DFT results

Calculations on a Zn atom (bonded to 4 O; 3.99 Å from the defect) at an O vacancy (charge 0; the missing O was bonded to 2 In and 1 Zn; nearest metals In at 1.5 Å, In at 1.9 Å, Zn at 2.1 Å, Zn at 3.6 Å and In at 3.6 Å) in amorphous In-Zn oxide (In:Zn = 2:1) with r2SCAN (remark: such values missed their lab check; a learned potential made the glass; includes a lasting rearrangement of the glass) yield a ⁶⁷Zn NMR quadrupolar coupling parameter C_Q of 32.7 MHz and an EFG tensor asymmetry of 0.27.

Calculations on a Zn atom (bonded to 4 O; 2.96 Å from the defect) at an O vacancy holding one H (charge -1; as H on metal; the missing O was bonded to 1 Ga and 3 Zn; nearest metals Zn at 1.3 Å, Ga at 1.7 Å, Zn at 2.0 Å, Zn at 2.1 Å and Zn at 3.2 Å) in amorphous Ga-Zn mixed oxide with a molar Ga-to-Zn ratio of 1:2 with r2SCAN (remark: such values missed their lab check; a learned potential made the glass; it may ionize in a larger cell; metals trap two of the electrons, and in HSE06 such forms are almost never as stable as charge +1) yield a ⁶⁷Zn NMR quadrupolar coupling parameter C_Q of -25.5 MHz and an EFG tensor asymmetry of 0.51.

Calculations on a Zn atom (bonded to 4 O; to 5 O without the defect; 3.66 Å from the defect) at an O vacancy (charge 0; the missing O was bonded to 3 Ga; nearest metals Ga at 1.6 Å, Ga at 1.6 Å, Ga at 2.9 Å, Zn at 3.7 Å and Ga at 3.7 Å) in amorphous Ga-Zn mixed oxide with a molar Ga-to-Zn ratio of 5:1 with LAK on r²SCAN geometries (remark: such values missed their lab check; a learned potential made the glass; the sign means little, as η is near 1) yield a ⁶⁷Zn NMR quadrupolar coupling parameter C_Q of -21.0 MHz.

Calculations on a Zn atom (bonded to 4 O; 3.38 Å from the defect) at an O vacancy with one H 3.2 Å away (charge -1; as H on metal; the missing O was bonded to 4 Zn; the metals nearest to the vacant site are Zn at 1.5 Å, Zn at 1.6 Å, Zn at 2.0 Å, Zn at 2.7 Å and Zn at 3.2 Å) in amorphous In-Zn mixed oxide with a molar In-to-Zn ratio of 1:3 with r2SCAN (remark: such values missed their lab check; a learned potential made the glass; it may ionize in a larger cell; metals trap two of the electrons, and in HSE06 such forms are almost never as stable as charge +1) yield a ⁶⁷Zn NMR quadrupolar coupling parameter C_Q of -12.0 MHz and an EFG tensor asymmetry of 0.75.

With r2SCAN, we obtain for a Zn atom (bonded to 5 O; 3.38 Å from the defect) at an O vacancy holding one H (charge +1; as H on metal; the missing O was bonded to 1 In and 2 Zn; nearest metals Zn at 1.8 Å, In at 2.0 Å, Zn at 2.6 Å, Zn at 3.4 Å and Zn at 3.4 Å) in a-In–Ga–Zn–O with cation ratio In:Ga:Zn = 2:1:3 (remark: such values missed their lab check; a learned potential made the glass) a ⁶⁷Zn NMR quadrupolar coupling parameter C_Q of 7.1 MHz and an EFG tensor asymmetry of 0.61.

Calculations on a Zn atom (bonded to 4 O; 2.70 Å from the defect) at an O vacancy holding two H (charge 0; as two H on metals; the missing O was bonded to 1 In and 2 Zn; nearest metals Zn at 1.9 Å, In at 2.1 Å, Zn at 2.1 Å, Zn at 2.8 Å and Zn at 3.0 Å) in a-In–Ga–Zn–O with cation ratio In:Ga:Zn = 5:1:6 with LAK on r²SCAN geometries (remark: such values missed their lab check; a learned potential made the glass; includes a lasting rearrangement of the glass) yield a ⁶⁷Zn NMR quadrupolar coupling parameter C_Q of 33.4 MHz.

Calculations on a Zn atom (bonded to 5 O; 3.89 Å from the defect) at interstitial H (charge -1; as a hydroxyl; nearest metals Ga at 2.4 Å, Ga at 2.4 Å, Zn at 2.6 Å, Ga at 3.2 Å and Ga at 3.3 Å) in a-InGaZnO4 model prepared by cooling at 3 K/ps with r2SCAN (remark: such values missed their lab check; a learned potential made the glass; it may ionize in a larger cell; metals trap two of the electrons, and in HSE06 such forms are almost never as stable as charge +1) yield a ⁶⁷Zn NMR quadrupolar coupling parameter C_Q of 18.2 MHz and an EFG tensor asymmetry of 0.72.

With r²SCAN with semicore states, we obtain for a Zn atom (bonded to 4 O at 1.91 to 2.00 Å) in amorphous In-Ga-Zn oxide (In:Ga:Zn = 2:1:2) (defect-free, quenched sample 7) (remark: such values missed their lab check; a learned potential made the glass) a ⁶⁷Zn NMR quadrupolar coupling parameter C_Q of 9.7 MHz.

Calculations on a Zn atom (bonded to 4 O; 3.65 Å from the defect) at interstitial H (charge -1; as H on metal; nearest metals Zn at 1.7 Å, Zn at 1.8 Å, Zn at 1.9 Å, Zn at 2.4 Å and Ga at 3.1 Å) in a-In–Ga–Zn–O with cation ratio In:Ga:Zn = 1:3:6 with HSE06 on r²SCAN geometries (remark: such values missed their lab check; a learned potential made the glass; usually not the lowest form at this charge; includes a lasting rearrangement of the glass) yield a ⁶⁷Zn NMR quadrupolar coupling parameter C_Q of 34.8 MHz.

Calculations on a Zn atom (bonded to 4 O; 3.97 Å from the defect) at an O vacancy holding one H (charge -1; as H on metal; the missing O was bonded to 2 Ga and 1 Zn; nearest metals Ga at 1.4 Å, Ga at 1.6 Å, Zn at 1.7 Å, Zn at 3.2 Å and Zn at 3.3 Å) in amorphous Ga-Zn mixed oxide with a molar Ga-to-Zn ratio of 1:5 with HSE06 on r²SCAN geometries (remark: such values missed their lab check; a learned potential made the glass; it may ionize in a larger cell; metals trap two of the electrons, and in HSE06 such forms are almost never as stable as charge +1) yield a ⁶⁷Zn NMR quadrupolar coupling parameter C_Q of 20.6 MHz.

Calculations on a Zn atom (bonded to 4 O; 3.55 Å from the defect) at an O vacancy (charge +2; the missing O was bonded to 1 In and 3 Zn; nearest metals Zn at 1.8 Å, Zn at 2.0 Å, Zn at 2.2 Å, In at 2.4 Å and Ga at 3.5 Å) in a-In–Ga–Zn–O with cation ratio In:Ga:Zn = 1:1:4 with HSE06 on r²SCAN geometries (remark: such values missed their lab check; a learned potential made the glass) yield a ⁶⁷Zn NMR quadrupolar coupling parameter C_Q of 17.5 MHz.

With r²SCAN with semicore states, we obtain for a Zn atom (bonded to 4 O at 1.94 to 2.09 Å) in a-In–Ga–Zn–O with cation ratio In:Ga:Zn = 10:1:1 (defect-free, quenched sample 7) (remark: such values missed their lab check; a learned potential made the glass) a ⁶⁷Zn NMR quadrupolar coupling parameter C_Q of -19.1 MHz.